monoclinic HfO2 (space group P21/c), C on O's site next to Sc on Hf's site, charge +1, spin 1, on the O site with 3 Hf at a mean 2.08 Å, about C1 symmetry, nucleus: O with 4 Hf at 2.11 to 2.26 Å, 2.56 Å from the atom with the most spin
functional: r2SCAN on HSE06 geometries
remark: the ground state is unsure
net spin on the atom (in its Voronoi cell): 0.032 electrons